Computed values

RuCoRh (space group No. 107); PBEsol; density of states within about 0.2 eV of the Fermi level: 1.313 states/eV per atom; mean Fermi velocity: 3.691 10⁵ m/s; spin polarisation near the Fermi level: 1.07 %; largest spin moment on one atom: 0.681 μB; Drude plasma energy (mean over directions): 6.979 eV; Drude plasma energy (in the basal plane): 7.497 eV
cubic perovskite lead hafnium oxide; RPBE (remark: without LO-TO splitting); top optical phonon: 528 cm-1
WMoS2Se2 (space group No. 156), +2.4% biaxial strain in the (0001) plane, other dimensions held; GFN1-xTB (tight binding) (remark: without LO-TO splitting); top optical phonon: 406 cm-1
2H-germanium carbide, at 4.5 GPa; HSE06@PBE; calculated band gap: 3.3 eV